{"compound": "Ag", "space_group": "Fm-3m", "system": "Li substituting for Ag, 1 in 27", "method": "PET-OMat-S (machine-learned potential)", "substitutional energy [eV]": -0.63}